Calculated properties

With r2SCAN, we obtain for tetragonal iron vanadium sulfide (FeVS<sub>4</sub>) (space group #82) a FM stabilisation energy with both spin configurations on a common structure of -91.8 meV per magnetic atom, a change in ferromagnetic stabilization energy per 1% increase in volume of 0.60 meV per magnetic atom, a relative volume excess of the ferromagnetic state over the antiparallel spin state of 0.41 % and a moment magnitude with parallel spin alignment relative to that with antiparallel alignment of 1.12.